Calculated properties

Be4TeO7 (F-43m) | HSE | calculated band gap: 3.53 eV
C4H18Cl3GdN6O8 (C2/c) | HSE | calculated band gap: 6.22 eV
PaPuO4 (I41/amd) | r²SCAN | calculated band gap: 0.26 eV
Hf2NiGeSi (C2/m) | HSE | calculated band gap: 0.00 eV
CoNiRh (P21/m) | HSE | calculated band gap: 0.00 eV
TiVW (P-1) | r²SCAN | calculated band gap: 0.00 eV
Cs2SnSb2S6 (P-3) | HSE | calculated band gap: 1.99 eV
SnNb3O6 (P63/mcm) | HSE | calculated band gap: 0.00 eV